Simulation summary

| Crystal | Symmetry | System | Method | Remark | Result | experimental value |
|---|---|---|---|---|---|---|
| Mg1 Sc5 Zn4 | P4/mmm | Zr_Sc (site 3 of 3), 1 in 20 | r2SCAN meta-GGA | - | lattice parameter a 3.333 Å; lattice constant c 17.48 Å; mean dopant–neighbour distance over the 13 closest atoms 3.137 Å; change in average atomic volume -0.260 % | - |
| Sc10CoNi | P-1 | - | DFT (PBEsol) | - | ΔEf -0.12 eV per atom | - |
| F2 Li5 Na1 Te2 | I4/mmm | - | DFT (PBEsol) | - | crystal density 3.744 g/cm³; average distance from each atom to its closest neighbor 2.285 Å; lattice parameter a 6.037 Å; lattice constant c 8.540 Å; Na–neighbour distance averaged over the 2 closest atoms 2.276 Å; Li–neighbour distance averaged over the 2 closest atoms 2.110 Å | - |
| Y1 Zr3 | P6₃/mmc | - | DFT (PBEsol) | - | ΔEf 0.05 eV per atom | - |
| Ga1 Si1 Ti6 | P6̄m2 | Ga_Ti⁰ (site 1 of 2), 24-atom cell | DFT (PBEsol) | - | density of states within about 0.4 eV of the Fermi energy 0.983 states/eV per atom | - |
| Al6 Co3 Rh1 Ru2 | P1 | Ga_Co (site 1 of 3), 1 in 9 | r2SCAN+rVV10 | doubtful: it includes the strain energy of another functional's geometry | substitution energy 0.89 eV | - |
| Nb3 Pd1 S6 | R3̄ | - | HSE12s | - | density of states within about 0.2 eV of the Fermi energy 0.619 states/eV per atom | - |
| N2 O1 Ti6(101̄0) | P3̄1m | 13.4 Å film | r2SCAN+D3(BJ)-ATM | - | density of states within about 0.2 eV of the Fermi energy 0.621 states/eV per atom | - |
| Al4 Co1 Ni2(100) | C2/m | 4.4 Å film | WC | - | density of states within about 0.2 eV of the Fermi energy 0.455 states/eV per atom | - |
| cadmium iodide (CdI₂) | R3̄m | atomically thin sheet, 3 layers | rVV10 | - | E_vac − E_VBM 6.37 eV | - |
| Rh3 Ta1 | R3̄m | - | MACE-MPA-0 (machine-learned potential) | - | K0 283 GPa | - |
| FeSb4 | C2221 | - | HSE06 hybrid DFT | - | calculated maximum gap around the Fermi energy 0.936 eV; calculated HOMO-LUMO gap 0.936 eV | - |
| Ge1 V1 Y1(100) | P4/nmm | 5.8 Å film | DFT (PBEsol) | - | total magnetic moment per atom 0.13 μB per atom | - |
| Hf5Zr2C3N4 | Cm | Se substituting for N (site 3 of 4), 1 in 12 | r2SCAN+D3(BJ) | - | density of states within about 0.4 eV of the Fermi energy 0.242 states/eV per atom | - |
| Nb2 Ta1 | I4/mmm | - | DFT (PBEsol) | - | ΔEf 0.00 eV per atom | - |
| HfTa2WSi2 | Fmm2 | neutral Hf-on-W antisite, 36-atom cell, from the pure elements | TM | doubtful: it includes the strain energy of another functional's geometry | formation energy -1.01 eV | - |
| Ge3 La1 Os1(100) | I4mm | 17.7 Å film | DFT (PBEsol) | - | calculated electronic band gap 0.00 eV | - |
| Ge1 Te4 Y5(001) | I4/m | 12.0 Å film | DFT-LDA | - | density of states within about 0.2 eV of the Fermi energy 0.535 states/eV per atom | - |
| In1 Pd1 Ti2 | P4/mmm | Cᵢ⁰, 32-atom cell | r2SCAN+SOC | doubtful: the average over energy may be far from the value at the Fermi level itself, and can even change the other way | density of states within about 0.4 eV of the Fermi energy 1.027 states/eV per atom | - |
| As1 Cu2 Ga1 Se4(100) | I4̄2m | 11.4 Å film | HSE06 hybrid DFT | - | calculated electronic band gap 0.00 eV | - |
| As1 Cu1 Mg1 | P3m1 | V_Cu⁰ (7-fold site), 54-atom cell, from the pure elements | PET-OMat-S (machine-learned potential) | - | formation energy -0.32 eV | - |
| In2 Ti3(0001) | R3̄m | 4.9 Å film | PET-OMat-S (machine-learned potential) | - | γ_surf 1.32 J m-2 | - |
| Co1 S4 Zr2(010) | Cm | 5.4 Å film | r2SCAN meta-GGA | - | total magnetic moment per atom 0.34 μB per atom | - |
| L10 PtMn | - | Ru_Mn, 1 in 16 | DFT (PBEsol) | - | substitution energy 1.12 eV | - |
| Y2Sb | I4/mmm | (100) surface, 4.4 Å film | HISS+SOC | doubtful: it includes the strain energy of another functional's geometry | γ_surf 0.96 J m-2 | - |
| Ag1 Au2 Ba6 Pd1 | R3 | Pd_Au⁰ (7-fold site), 30-atom cell | r2SCAN+SOC | - | density of states within about 0.4 eV of the Fermi energy 0.671 states/eV per atom | - |
| orange mercuric iodide | I4₁/amd | - | r2SCAN+rVV10 | - | calculated lowest direct band-gap energy E_dir 1.632 eV | HgI2 (P42/nmc): band gap = 2.13 eV (300 K) |
| NbAu4 | I4/m | (110) surface, 13.5 Å film | PBEsol+DMFT | - | largest paramagnetic-state d-shell local moment at long times 0.386 μB; maximum instantaneous local moment of a d shell 1.870 μB; QP mass enhancement 1.199 | - |
| Ag1 Pd5 | Cmmm | - | PET-OMat-S (machine-learned potential) | - | ΔEf -0.02 eV per atom | - |
| Al2B2N3As | Cm | - | optB88-vdW | - | density of states within about 0.2 eV of the Fermi energy 0.117 states/eV per atom | - |
| Co1 Pd2 Sc4 Zn1 | R3̄m | V_Sc⁰ (next to 1 Co, 4 Pd, 6 Sc and 3 Zn), 32-atom cell | BEEF-vdW | - | density of states within about 0.4 eV of the Fermi energy 0.668 states/eV per atom | - |
| HCoO2 | R-3m | neutral O vacancy, 64-atom cell, from the pure elements | DFT (PBEsol) | - | formation energy 3.15 eV | - |